Simulation summary

In2PbI4 [C2/m] by PBEsol → calculated E_gap 1.52 eV
cinnabar (HgS) by HSE06+D3(BJ) → calculated E_gap 2.27 eV [experiment: band gap 2.1 eV (red form)]
HgPbS2 [P-4m2], at 0.5 GPa by HSE06 → calculated E_gap 1.20 eV
VPd [P4/mmm] by RPA@r²SCAN → ΔHf -0.26 eV/atom
Zn4Se3SF4 [P1] by PET-MAD-S 1.6+D3(BJ) (machine-learned potential) → Voigt–Reuss–Hill shear modulus 11.40 GPa, Hill-averaged Young's modulus 28.42 GPa, highest Γ-point phonon frequency of the simulation cell 519.1 1/cm, ΔE_mix vs. C2 ZnSeF and C2 ZnSF 1.154 meV per atom, νH 0.247, longitudinal wave velocity of the polycrystalline aggregate 2.827 km/s
1T-PdTe2 by HSE06+D3(BJ) → average DOS within approximately ±0.2 eV of the Fermi level 0.406 states/eV per atom, Fermi-surface average of vF 7.538 10⁵ m/s
In3Ga3S3TeSe2 [P31m] by PBEsol+D3(BJ) → V/N 24.5 Å^3/atom
Ga4PAs2Sb [Pmm2] by GFN1-xTB (tight binding) → Debye temperature ΘD from the average sound velocity 281.3 K
ordered Mg0.2Cd0.8Te [R3m], +2.25% uniaxial deformation along [1-100] by LDA → E(ε) − E(0) 2.278 meV per atom, uniaxial stress (+ tensile, − compressive) 0.952 GPa
Fe3AlGe2 [Cmmm] by HSE06 → magnetic moment 1.19 Bohr magnetons per atom
La2OS2 [Ibam] by r2SCAN → one-third of the trace of the high-frequency dielectric tensor 5.838, directionally averaged long-wavelength refractive index 2.416
Cd4Hg2S3TeSe2 [Cm] by Stillinger-Weber (force field) → S-wave velocity of the polycrystalline material 2.104 km/s, Debye temperature ΘD from the average sound velocity 232.2 K
Mg4LaGa3 [P4/mmm] by PBEsol → elastic constant C33 99.69 GPa, elastic constant C44 39.79 GPa, νH 0.226, longitudinal wave velocity of the polycrystalline aggregate 4.923 km/s, S-wave velocity of the polycrystalline material 2.928 km/s, Debye temperature ΘD from the average sound velocity 343.7 K
MgTiRhIn [F-43m] by PBEsol → conduction-band effective mass 1.20 m₀
ZrNbVW [F-43m] by MACE-MPA-0 (machine-learned potential) → ΔHf 0.12 eV/atom
Ba3SrHf4O12 [Amm2], +3.6% biaxial strain in the (001) plane, other dimensions held by HSE06 → calculated E_gap 4.96 eV
CdHgZn2S4 [I-42m] by r²SCAN+D3(BJ) → conduction-band effective mass 0.15 m₀
BaFeSO6 [P312] by HSE06 → calculated E_gap 3.11 eV
Ta2TiW5 [Pmm2] by HSE06 → calculated E_gap 0.00 eV
V2RhGa [P4/mmm] by r²SCAN+SOC → ΔHf -0.39 eV/atom
TiRhPdCu [Pmmm] by PET-OMat-S (machine-learned potential) → Voigt–Reuss–Hill shear modulus 85.59 GPa, Hill-averaged Young's modulus 222.2 GPa, νH 0.298, longitudinal wave velocity of the polycrystalline aggregate 5.597 km/s, S-wave velocity of the polycrystalline material 3.003 km/s, Debye temperature ΘD from the average sound velocity 414.0 K
RuRh4Al5 [P4/m] by PBEsol → average DOS within approximately ±0.2 eV of the Fermi level 0.159 states/eV per atom, Voigt–Reuss–Hill shear modulus 123.6 GPa, Hill-averaged Young's modulus 311.2 GPa, elastic constant C11 381.4 GPa, elastic constant C12 130.0 GPa, elastic constant C13 134.7 GPa
SnTi3C2Ge2 [Pmm2] by PBEsol → V/N 17.9 Å^3/atom
LiNi2IO6 [R3] by PBEsol → Voigt–Reuss–Hill shear modulus 58.10 GPa, Hill-averaged Young's modulus 152.1 GPa, elastic constant C11 235.5 GPa, elastic constant C12 105.2 GPa, elastic constant C13 83.23 GPa